Simulation summary

Q: What does PBEsol give for Ag(Cu) (6-fold site) in hexagonal ScCu₅ (P6/mmm) (1 in 30)?
A: The substitutional energy is 0.44 eV.